Calculated properties

crystal  system  method  remark  transport cross section at 300 eV [Å²]
isolated neutral La–Re atom pair  lowest-energy electronic solution found, classical scattering integral over the repulsive part of the pair potential, energy as E_CM  scalar-relativistic MP2  not checked against measurements; less sure, as one determinant describes the pair poorly; far from CCSD(T), as second order isn't enough  3.69